{"compound": "CuIn4ScO8", "space_group": "#216", "system": "using the CuIn4AlO8 cell parameters", "method": "HSE06 hybrid DFT", "remark": "doubtful", "calculated E_gap [eV]": 0.66}
{"compound": "Lu2Co3NiSi4", "space_group": "#72", "system": "ordered Ibam structure with 25% unlike-atom pairs", "method": "HSE06 hybrid DFT", "calculated E_gap [eV]": 0.00}
{"compound": "ScCr2Ge2", "space_group": "#139", "system": "-1% (001) biaxial strain", "method": "HSEsol", "calculated E_gap [eV]": 0.00}
{"compound": "Hf4TiVN4", "space_group": "#8", "method": "HSE06 hybrid DFT", "calculated E_gap [eV]": 0.00}
{"compound": "Li4UO5", "space_group": "I4/m", "system": "+1.5% biaxial strain in the (001) plane", "method": "DD-r2SCANH", "calculated E_gap [eV]": 5.01}
{"compound": "Nb2Re2S7Te", "space_group": "#6", "method": "r2SCAN+D3(BJ)", "calculated E_gap [eV]": 0.58}
{"compound": "WSn2Se6", "space_group": "P-6m2", "method": "rev-vdW-DF2", "calculated E_gap [eV]": 0.00}
{"compound": "Pt5Ni3", "space_group": "#65", "system": "without spin polarization", "method": "WC", "calculated E_gap [eV]": 0.00}